First-principles data

Q: What does r2SCAN+rVV10 give for the reaction Hf-O + CH3OH → Hf-OCH3 + H-O of one molecule with one Hf-O bond in HfSiO4 (amorphous) (at a typical 2.19 Å Hf–O bond (attacked Hf with CN = 7 to O, leaving O bound to 1 Si + 2 Hf, angles 87° and 136° to the bond), initial state with the molecule next to it) (remark: a learned potential made the glass; other bonds change too)?
A: The Hf–O distance for the scissile bond (attacked to departing atom) is 2.18 Å, the distance between the attacked Hf and the O of the molecule is 5.60 Å, the distance between the attacking molecule's oxygen and the transferring hydrogen is 0.98 Å and the interatomic distance between the departing O and the migrating H is 7.06 Å.

Task: estimate the r2SCAN result for the (Ga_Al + Ca_Al) complex in corundum (alumina) (charge state -1).
Answer: Al Bader charge (one atom, 2.7 Å from the defect center) 2.52 e, Al Bader charge (one atom, 2.8 Å from the defect center) 2.52 e, O Bader charge (one atom, 3.0 Å from the defect center) -1.62 e, O Bader charge (one atom, 3.1 Å from the defect center) -1.65 e, O Bader charge (one atom, 3.2 Å from the defect center) -1.58 e and O Bader charge (one atom, 3.4 Å from the defect center) -1.63 e